Calculated properties

r2SCAN+rVV10 with HSE06 band edges run on Fm-3m Al(111) on P63mc ZnS(0001)A [4H polytype] (remark: this method failed a lab check: a barrier's change between two metals on one substrate) finished: electron injection barrier = 1.51 eV, hole injection barrier = 1.93 eV [lab value: Al on ZnS: Schottky barrier for electrons = 0.8 eV (300 K, n-type; average where reported values spread)]
r2SCAN+rVV10 with HSE06 band edges run on TbAs(100) deposited on CdTe(100) (remark: this method failed a lab check: a barrier's change between two metals on one substrate; 4f levels left out) finished: electron injection barrier = 0.62 eV, hole injection barrier = 0.67 eV
r2SCAN+rVV10 with HSE06 band edges run on 1L-HfS₂/NbC(100) interface (remark: this method failed a lab check: a barrier's change between two contacts, against spectra) finished: electron injection barrier = 0.261 eV, hole injection barrier = 1.792 eV
r2SCAN with HSE06 band edges run on Zr₃Co on top of SiGe(110) (remark: this method failed its lab check) finished: electron injection barrier = 0.48 eV, hole injection barrier = 0.55 eV
r2SCAN+rVV10 with HSE06 band edges run on Cmcm YSi(001) on Pnma CaTiO3(010) (remark: this method failed a lab check: a barrier's change between two metals on one substrate) finished: electron injection barrier = 0.23 eV, hole injection barrier = 3.70 eV
r2SCAN+rVV10 with HSE06 band edges run on V₂AlC(0001) deposited on CsCuO(110) (remark: this method failed a lab check: a barrier's change between two metals on one substrate) finished: electron injection barrier = 1.58 eV, hole injection barrier = 0.61 eV
r2SCAN+rVV10 with HSE06 band edges run on 1L-PtTe₂/Zn(10-10) interface (remark: this method failed a lab check: a barrier's change between two contacts, against spectra) finished: electron injection barrier = 0.692 eV, hole injection barrier = -0.041 eV
r2SCAN+rVV10 with HSE06 band edges run on CoSi(110) deposited on cubic CdSe(110) (remark: this method failed a lab check: a barrier's change between two metals on one substrate) finished: electron injection barrier = -0.34 eV, hole injection barrier = 1.73 eV
r2SCAN with HSE06 band edges run on Mo2B on SiGe(001) (remark: this method failed its lab check) finished: electron injection barrier = 0.60 eV, hole injection barrier = 0.44 eV
r2SCAN with HSE06 band edges run on ZrSi on top of Si(110), with interfacial Sc (remark: this method failed its lab check) finished: electron injection barrier = 0.29 eV, hole injection barrier = 0.83 eV
r2SCAN+rVV10 with HSE06 band edges run on PtCoO₂(0001) deposited on Ba₃GeO(010) (remark: this method failed a lab check: a barrier's change between two metals on one substrate) finished: electron injection barrier = 0.98 eV, hole injection barrier = -0.40 eV
r2SCAN with HSE06 band edges run on Tb on top of BeTe(001) (remark: this method failed a lab check: a barrier's change between two contacts on one III–V crystal; this method failed a lab check: a barrier's change between two nitrides or other such compounds on Si or Ge; 4f levels left out) finished: electron injection barrier = 1.15 eV, hole injection barrier = 1.26 eV
r2SCAN+rVV10 with HSE06 band edges run on Ga(010) on CaMoO4(001) (scheelite structure) finished: electron injection barrier = 0.53 eV
r2SCAN+rVV10 with HSE06 band edges run on Co₂FeAl(100) deposited on ZnGa₂O₄(100) (remark: this method failed a lab check: a barrier's change between two metals on one substrate) finished: electron injection barrier = 1.14 eV, hole injection barrier = 3.28 eV
r2SCAN+rVV10 with HSE06 band edges run on Pd₂Si(0001) deposited on SrZnO₂(001) (remark: this method failed a lab check: a barrier's change between two metals on one substrate) finished: electron injection barrier = 0.10 eV, hole injection barrier = 3.75 eV
r2SCAN+rVV10 with HSE06 band edges run on LiPd(10-11) deposited on Zr₃GeO₈(103) (remark: this method failed a lab check: a barrier's change between two metals on one substrate) finished: electron injection barrier = 2.32 eV, hole injection barrier = 3.40 eV